First-principles data

compound  space group  system  theory  remark  result
Y6CSe3S2  No. 12  (010) surface plane, 5.8-Å-thick slab  BEEF-vdW  -  D(E) averaged from about 0.2 eV below to about 0.2 eV above EF 0.774 states/eV per atom
K2NaBi  P63/mmc  neutral Bi vacancy, 32-atom cell  WC  -  computed energy separation between the highest filled and lowest empty states 0.000 eV
Li2NaSb  No. 225  (110) surface plane, 12.0-Å-thick slab  DFT (PBEsol)  -  CBM depth below vacuum 3.1 eV
IrY2Si  No. 38  (010) surface plane, 6.2-Å-thick slab  hybrid DFT (HSE06)  -  D(E) averaged from about 0.2 eV below to about 0.2 eV above EF 0.547 states/eV per atom
BaMg6Ag2  P4/mmm  In substituting for Mg (site 2 of 3), 8.33% In  DFT (PBEsol)  -  D(E) averaged from about 0.4 eV below to about 0.4 eV above EF 0.486 states/eV per atom
ZrHfSr2O6  No. 83  -  BLYP  doubtful: the cell and its end members may not have kept one structure  mixing energy relative to SrZrO3 and SrHfO3 in the Pmc21 structure 0.513 meV per atom
chalcopyrite ZnGeAs2  -  Se dopant on a Zn site (Se(Zn)), 1 out of 16  DFT (LDA)  -  computed energy separation between the highest filled and lowest empty states 0.038 eV
SnY2C  No. 166  -  DFT (PBEsol)  -  D(E) averaged from about 0.2 eV below to about 0.2 eV above EF 0.361 states/eV per atom; mean carrier speed at the Fermi energy 5.405 10⁵ m/s; modulus of rigidity (Hill average) 51.04 GPa; E_VRH 127.1 GPa; c11 159.4 GPa; c12 47.08 GPa
RhSc3  No. 62  (010) surface plane, 8.4-Å-thick slab  DFT (PBEsol)  -  D(E) averaged from about 0.2 eV below to about 0.2 eV above EF 1.456 states/eV per atom
2H-MoS2  P63/mmc  Ge substituting for Mo, 1 in 8  hybrid DFT (HSE06)  doubtful: it includes the strain energy of another functional's geometry  substitutional energy 5.8 eV
BaZrO3  I4/mcm  C substituting for O (6-fold site), 16.7% C  DFT (r2SCAN)  doubtful  highest spin magnetic moment among all atomic sites 1.236 μB
Ir3Fe  No. 221  Bi dopant on a Fe site (Bi(Fe)), 1 out of 8  DFT (PBEsol)  doubtful  substitutional energy 2.9 eV
Pb3O4  No. 135  P dopant on a Pb site (P(Pb)) (3-fold site), 1 out of 12  hybrid DFT (HSE06)  -  computed energy separation between the highest filled and lowest empty states 0.000 eV
Mo3ZrS7Te  No. 156  -  r2SCAN+D3(BJ)  -  a 3.308 Å; cell length c 25.00 Å
AlTl2NaF6  No. 225  Zn dopant on a Tl site (Zn(Tl)), 1 out of 8  hybrid DFT (HSE06)  -  computed widest gap in the density of states around EF 2.741 eV; computed energy separation between the highest filled and lowest empty states 1.899 eV; total spin moment ms of the cell 1 μB; highest spin magnetic moment among all atomic sites 0.338 μB
PdCoLaSb2  No. 129  (110) surface plane, 4.5-Å-thick slab  hybrid DFT (HSE06)  -  WF 3.9 eV
Pd2CeSi2  No. 139  (100) surface plane, 4.1-Å-thick slab  PBEsol+SOC  -  surface energy γ 1.7 J m-2
Al3AgNi2  No. 156  (11-20) surface plane, 5.6-Å-thick slab  DFT (PBEsol)  -  surface energy γ 1.5 J m-2
SnPdSc  No. 190  Ni dopant on a Pd site (Ni(Pd)) (10-fold site), 1 out of 12  DFT (r2SCAN)  -  D(E) averaged from about 0.4 eV below to about 0.4 eV above EF 0.369 states/eV per atom
InCdSbS  No. 160  Ag dopant on a Cd site (Ag(Cd)), 1 out of 7  DFT (PBEsol)  doubtful  substitutional energy 0.7 eV
WNb2Se2S4  No. 8  -  DFT (r2SCAN)  doubtful: it includes the strain energy of another functional's geometry  formation enthalpy -0.9 eV per atom
V2NbTa3C6  No. 99  neutral C vacancy defect (Va(C)) (next to 1 Nb and 5 Ta), 48-atom host supercell, chemical potentials taken from the elemental phases  hybrid DFT (HSE06)  doubtful: it includes the strain energy of another functional's geometry  defect formation energy 0.5 eV
AlZn2PdPt2Ti3  No. 38  (010) surface plane, 19.3-Å-thick slab  HISS  -  computed electronic band gap 0.0 eV
Pb4STeSe2  No. 123  -  r2SCANh  doubtful: it includes the strain energy of another functional's geometry  mixing energy relative to Pb4STe3 and Pb4SSe3 in the P4/mmm structure 8.001 meV per atom